Computed values

formula  symmetry  method  result
Sr3MgAu3  C2/m, monoclinic  r2SCAN  states at Fermi level with spin-orbit coupling 0.51 per eV per atom
HfAuAl2  P4/mmm, tetragonal  r2SCAN  states at Fermi level with spin-orbit coupling 0.34 per eV per atom
Hf3CoRh2  P4/mmm  r2SCAN  states at Fermi level with spin-orbit coupling 0.61 per eV per atom; cohesive energy with spin-orbit coupling 6.27 eV/atom
Ti4Nb2C3Sb3  C2/c, monoclinic  r2SCAN  states at Fermi level with spin-orbit coupling 0.52 per eV per atom
Pd4SnTe5  C2/m  r2SCAN+rVV10  states at Fermi level with spin-orbit coupling 0.46 per eV per atom
La2Ag2Au  Amm2, orthorhombic  r2SCAN  states at Fermi level with spin-orbit coupling 0.68 per eV per atom
BaIr2GaGe  P4/nmm, tetragonal  r2SCAN  states at Fermi level with spin-orbit coupling 0.37 per eV per atom
NiPt8Au2  C2/m, monoclinic  r2SCAN  states at Fermi level with spin-orbit coupling 1.00 per eV per atom